Simulation summary

time-dependent LDA run on hexagonal B4BeMo in P-6m2 finished: main peak position of the TDDFT energy-loss function = 24.6 eV
PBEsol, at 300 K with vibrations run on tetragonal AsPrRh in I41md finished: mean atomic volume at T = 300 K from the PBEsol functional with lattice vibrations = 21.15 Å^3/atom
r2SCAN+rVV10 run on KLi2Ru2P2 in I4/mmm finished: D_calc = 3.63 g cm⁻³, E_compound − E_competing phases = 109 meV atom⁻¹, cohesive energy (E_coh) = 4.07 eV atom⁻¹, N(EF) = 0.45 per eV per atom
LDA run on GeSiS4 in I-4 finished: 1/α at 30.4 nm (TDDFT) = 198.2 nm, 1/α at 58.4 nm (TDDFT) = 21.7 nm, 30.4 nm reflectivity calculated with time-dependent DFT = 0.21 %, 58.4 nm reflectivity calculated with time-dependent DFT = 8.9 %, absorption length ratio L_abs(30.4 nm)/L_abs(58.4 nm) = 9.2